Calculated properties

Formula; System; Functional; Remark; Result
indium gallium oxide (amorphous, 1 In per 5 Ga); "O atom (bonded to 3 Ga; 2.75 Å from the defect) at an O vacancy (charge 0; the missing O was bonded to 3 Ga; nearest metals Ga at 1.5 Å, Ga at 1.8 Å, Ga at 2.4 Å, Ga at 2.9 Å and In at 3.6 Å)"; LAK on r2SCAN geometries; "such values missed their lab check; a learned potential made the glass"; quadrupole coupling C_Q of ¹⁷O 4.83 MHz
amorphous oxide with a metal composition of In:Ga:Zn = 10:1:1; "O atom (bonded to 4 In; 3.42 Å from the defect) at interstitial H (charge -1; as a hydroxyl; nearest metals In at 2.5 Å, In at 2.7 Å, In at 2.8 Å, Ga at 2.8 Å and Ga at 2.9 Å)"; LAK on r2SCAN geometries; "such values missed their lab check; a learned potential made the glass; it may ionize in a larger cell; metals trap two of the electrons, and in HSE06 such forms are almost never as stable as charge +1"; quadrupole coupling C_Q of ¹⁷O 2.54 MHz
amorphous InGaZnO4 of low density (4.75 g/cm³); "O atom (bonded to 2 In, 1 Ga and 1 Zn; 2.59 Å from the defect) at an O vacancy with one H 4.1 Å away (charge +1; as H on metal; the missing O was bonded to 2 Ga and 1 Zn; the metals nearest to the vacant site are Zn at 2.0 Å, Ga at 2.5 Å, Ga at 3.3 Å, In at 3.6 Å and In at 3.7 Å)"; HSE06 on r2SCAN geometries; "such values missed their lab check; a learned potential made the glass; includes a lasting rearrangement of the glass"; quadrupole coupling C_Q of ¹⁷O 4.71 MHz
amorphous Ga2O3; "O atom (bonded to 3 Ga; 2.66 Å from the defect) at interstitial H (charge -1; as a hydroxyl; nearest metals Ga at 2.4 Å, Ga at 2.5 Å, Ga at 2.6 Å, Ga at 2.6 Å and Ga at 2.9 Å)"; HSE06 on r2SCAN geometries; "such values missed their lab check; a learned potential made the glass; metals trap two of the electrons; includes a lasting rearrangement of the glass"; quadrupole coupling C_Q of ¹⁷O 6.27 MHz
amorphous oxide with a metal composition of In:Ga:Zn = 2:3:1; "O atom (bonded to 2 In, 1 Ga and 1 Zn; 2.96 Å from the defect) at interstitial H (charge +1; as a hydroxyl; nearest metals In at 2.5 Å, In at 2.6 Å, In at 2.8 Å, In at 2.9 Å and Ga at 3.1 Å)"; HSE06 on r2SCAN geometries; "such values missed their lab check; a learned potential made the glass"; quadrupole coupling C_Q of ¹⁷O -1.39 MHz
amorphous In-Ga-Zn oxide (In:Ga:Zn = 2:1:2); O atom (bonded to 2 In and 1 Zn at 1.97 to 2.09 Å), defect-free, quenched sample 6; r2SCAN; "such values missed their lab check; a learned potential made the glass"; "quadrupole coupling C_Q of ¹⁷O 4.30 MHz; field-gradient asymmetry η 0.71"
indium zinc oxide (amorphous, 1 In per 2 Zn); "O atom (bonded to 2 In and 1 Zn; 3.09 Å from the defect) at interstitial H (charge +1; as a hydroxyl; nearest metals Zn at 2.5 Å, Zn at 2.5 Å, Zn at 2.7 Å, Zn at 2.7 Å and In at 2.8 Å)"; r2SCAN; "such values missed their lab check; a learned potential made the glass"; "quadrupole coupling C_Q of ¹⁷O -2.43 MHz; field-gradient asymmetry η 0.72"
indium zinc oxide (amorphous, 1 In per 3 Zn); O atom (bonded to 1 In and 3 Zn at 1.93 to 2.18 Å), quenched sample no. 7, free of defects; HSE06 on r2SCAN geometries; "such values missed their lab check; a learned potential made the glass"; quadrupole coupling C_Q of ¹⁷O -1.48 MHz
amorphous Ga-Zn oxide (Ga:Zn = 1:1); "O atom (bonded to 1 Ga and 2 Zn; 3.07 Å from the defect) at an O vacancy (charge 0; the missing O was bonded to 1 Ga and 2 Zn; nearest metals Ga at 1.5 Å, Zn at 1.6 Å, Zn at 1.8 Å, Zn at 2.9 Å and Zn at 3.8 Å)"; HSE06 on r2SCAN geometries; "such values missed their lab check; a learned potential made the glass"; quadrupole coupling C_Q of ¹⁷O 5.04 MHz
amorphous In-Ga-Zn oxide (In:Ga:Zn = 1:2:1); "O atom (bonded to 2 Ga and 1 Zn; 3.94 Å from the defect) at interstitial H (charge -1; as a hydroxyl; nearest metals Ga at 2.5 Å, In at 2.7 Å, In at 3.0 Å, Ga at 3.1 Å and Zn at 3.1 Å)"; HSE06 on r2SCAN geometries; "such values missed their lab check; a learned potential made the glass; it may ionize in a larger cell; metals trap two of the electrons, and in HSE06 such forms are almost never as stable as charge +1"; quadrupole coupling C_Q of ¹⁷O 5.78 MHz
amorphous In-Ga-Zn oxide (In:Ga:Zn = 3:1:1); "O atom (bonded to 3 In; 3.86 Å from the defect) at an O vacancy (charge +2; the missing O was bonded to 2 In and 2 Zn; nearest metals Zn at 2.1 Å, In at 2.2 Å, In at 2.4 Å, Zn at 3.1 Å and In at 3.8 Å)"; LAK on r2SCAN geometries; "such values missed their lab check; a learned potential made the glass"; quadrupole coupling C_Q of ¹⁷O 3.68 MHz
gallium zinc oxide (amorphous, 1 Ga per 2 Zn); O atom (bonded to 2 Ga and 2 Zn at 1.87 to 2.10 Å), quenched sample no. 7, free of defects; r2SCAN; "such values missed their lab check; a learned potential made the glass"; "quadrupole coupling C_Q of ¹⁷O -2.68 MHz; field-gradient asymmetry η 0.83"